rev-vdW-DF2 on r2SCAN+rVV10 geometries run on bond-switch-generated a-SiO₂ of normal density, one Ar atom, bottleneck of one cell, ring = 12 Si + 12 O, d(bottleneck center–nearest atom) = 2.53 Å in the unperturbed host, guest–host d_min = 2.74 Å for Ar···O (remark: the same calculation in r2SCAN+rVV10 missed its lab check on average over such films; the glass is a bond-switching model) finished: Ea for permeation (highest transition state on the easiest route through the glass vs. the free gas) = 0.47 eV, activation energy for diffusion, from the most stable site to the top of the easiest path through the glass = 0.70 eV
harmonic transition-state theory on rev-vdW-DF2 run on the reaction CCH2CHC* + O* → CCHCHC* + OH* on Rh(211) (remark: this method missed its lab check on barriers) finished: log10(kf/s⁻¹) at 200 °C, per site at unit coverages = 4.7, log10(kf/s⁻¹) at 300 °C, per site at unit coverages = 6.2, log10(kf/s⁻¹) at 400 °C, per site at unit coverages = 7.2, lg(k_rev/s⁻¹) at 300 °C, site-normalised, unit coverages = 2.0
rev-vdW-DF2 run on dissociation of adsorbed CO into C and O adatoms on Ir(111) with 3.9 preadsorbed C atoms per nm², 1.03 nm² of surface per periodic cell (remark: not checked against measurements; the search may have missed a lower arrangement of the layer) finished: energy change of the surface reaction, each species adsorbed on its own = 2.35 eV
HSE06-D3(BJ) on r2SCAN+rVV10 geometries run on single Ar atom on a pristine freestanding 1H-MoS₂ monolayer, in the physisorbed state finished: calculated Γ-point energy gap Eg in a supercell with 81 sheet atoms = 2.17 eV